DFT results

crystal, system, functional, remark, result
amorphous GeS2, "one triplet O2 molecule, at one cell's lowest site, centred 3.1 Å from the nearest atom of the undisturbed glass, closest contact O to S 3.09 Å, at rest", r2SCAN+rVV10, a learned potential made the glass; the search can miss sites where the gas takes an electron or reacts, Bader charge of the molecule -0.07 e; share of the free molecule's spin that stays on it 0.98; bond length in the molecule 1.227 Å; largest displacement of an atom of the glass 0.29 Å; strain energy of the glass 0.04 eV
"a-SiOₓ (x = 1.75, Si40O70 model)", "one N2 molecule, most favorable site in one cell, center to nearest glass atom 3.05 Å before insertion, shortest contact after insertion 3.08 Å for N–O, no thermal motion", r2SCAN+rVV10, the glass is a bond-switching model, Bader charge of the molecule -0.01 e; bond length in the molecule 1.112 Å; largest displacement of an atom of the glass 0.13 Å; strain energy of the glass 0.01 eV
amorphous WO3, "one N2 molecule, at one cell's lowest site, centred 3.02 Å from the nearest atom of the undisturbed glass, closest contact N to W 2.62 Å, at rest", r2SCAN+rVV10, "a learned potential made the glass; its cells are open ones, with large voids", Bader charge of the molecule 0.02 e; bond length in the molecule 1.111 Å; largest displacement of an atom of the glass 0.18 Å; strain energy of the glass 0.09 eV